Calculated properties

When Ba3SeO6 in R-3 is calculated with DFT-r2SCAN, the energy of formation is -2.23 eV per atom.